Calculated properties

Formula; Space group; Case; Method; Remark; Smallest-magnitude principal value of the ⁶⁷Zn hyperfine tensor [MHz]; Intermediate-magnitude principal value of the ⁶⁷Zn hyperfine tensor [MHz]; ⁶⁷Zn principal hyperfine coupling constant (largest in magnitude) [MHz]
ZnO; -; vacancy–Sn defect pair (VZn–SnZn), charge +2, spin 1, about Cs symmetry, nucleus: Zn with 4 O at 1.94 to 2.00 Å, 2.0 Å from the atom with the most spin, mean of 2 alike; HSE06 hybrid DFT; the isotropic part lacks core polarization; -8.43; -9.15; -11.6
InGaZnO4; P2/m; Tc on Ga's site, Ga and Zn ordered in rows, charge +3, spin 1/2, about Cs symmetry, nucleus: Zn with 4 O at 1.91 to 2.07 Å, 3.34 Å from the atom with the most spin, mean of 2 alike; HSE06 hybrid DFT; the isotropic part lacks core polarization; 1.33; 1.41; 1.79